First-principles data

HSEsol run on Na20Ag4Ge7RuSe28 [P1] finished: calculated E_gap = 1.5 eV
r2SCAN run on Al2Hf2O7 [Fd-3m] finished: magnetic moment per atom = 0.0 μB/atom
r2SCAN run on Rb2CaSiO4 [I-4], (100) surface finished: valence band maximum below the vacuum level = 4.8 eV
r2SCAN run on Hf2Pt2AlSb [P-4m2] finished: calculated minimum vertical gap between the valence and conduction bands = 0.94 eV
RPA, on RPBE's structures run on ThHfPd6 [P63/mmc], (0001) surface, sites: 2 finished: RPA adsorption energy of H = -0.68 eV, CO adsorption energy E_ads calculated within the random-phase approximation (RPA) = -0.69 eV, RPA adsorption energy of H relative to that of CO = 0.01 eV
r2SCAN run on KHf4Ta2N9 [C2/m], He interstitial finished: binding energy Eb of one inserted He atom = -0.04 eV, excess volume of the cell with one added He atom over the pristine cell = 1.9 Å^3
HSE06 run on Sr3MgGeTe2 [P4/nmm] finished: calculated minimum vertical gap between the valence and conduction bands = 0.08 eV, calculated band gap in the presence of spin-orbit coupling = 0.00 eV
the study of doping limits (r²SCAN, against HSE06's band edges) run on Hf3ZrO8 [P1] finished: E_CBM − E_pin for n-type doping = 0.26 eV, lowest Fermi level attainable by p-type doping, referenced to the VBM = 0.97 eV
r2SCAN run on Li2ZnNi3O8 [P213], (100) surface, on: anion finished: energy of adsorption Ead of H bound to an anion = -2.39 eV
r²SCAN+U run on MgV2O5 [Cmcm] finished: modulus of elasticity in shear = 42 GPa, Young's modulus E = 111 GPa
r2SCAN run on Sr7PtTa32O88 [P1], no spin finished: enthalpy of formation = -3.1 eV per atom
r2SCAN run on Fe3Al13 [R3c], (21-31) surface, no spin finished: surface energy per unit area = 1.5 J m-2
r²SCAN+rVV10 run on Cd2Al3S6 [I-43m] finished: enthalpy of formation = -0.9 eV per atom
r2SCAN run on lithium perrhenate (LiReO4) [P4_2/nmc] finished: ρ_calc = 4.82 g/cm³, energy above the convex hull of competing phases = 25 meV per atom, cohesion energy = 5.39 eV per atom [experimental value: LiReO4 (P-1): density = 4.81 g/cm³]
r²SCAN+rVV10 run on KZr16Ge16Sb8Te8(010) slab [Cmmm] finished: WF = 3.0 eV
r2SCAN run on Co47BeSi23B [Pm] finished: modulus of elasticity in shear = 111 GPa, Young's modulus E = 288 GPa
r²SCAN+rVV10 run on KTa30W4Sb4 [P4/mmm] finished: enthalpy of formation = -0.1 eV per atom
r²SCAN+rVV10 run on Sr2Pt2In(101) slab [C2/c] finished: WF = 3.2 eV
r2SCAN run on Cu6PtO8 [C2/m] finished: V/N = 12 Å3/atom
r²SCAN+rVV10 run on TlHo2(AsO4)3 [I4_1/a] finished: electron effective mass m* = 0.44 m0
HSE06 run on Mg15RuS16 [Im-3m] finished: calculated E_gap = 2.9 eV
r²SCAN+rVV10 run on Ta2Te3 [P6_3/mmc] finished: modulus of elasticity in shear = 28 GPa, Young's modulus E = 71 GPa
HSE06 run on Cs3LiCu2MgTe4 [C2/m] finished: calculated minimum vertical gap between the valence and conduction bands = 1.90 eV, calculated band gap in the presence of spin-orbit coupling = 1.69 eV
HSE06 run on thulium tantalate (TmTaO4) [P2/c] (remark: 4f levels left out) finished: calculated E_gap = 5.8 eV